First-principles data

compound, system, theory, remark, harmonic wavenumber (intensity-weighted mean) [cm-1]
α-cristobalite SiO2(101) with 4.9 single silanols per nm², "band of the Si-O stretch of OH bonded to Si (mixed with the bend of OH bonded to Si; motion of the slab's own bonds; 8 modes per cell) at the reacting site before the step O-H* + MoCl5 → O-MoCl4* + HCl, 1.6 nm² cell", DFT-PBEsol, such values missed their lab check in r2SCAN+rVV10, 910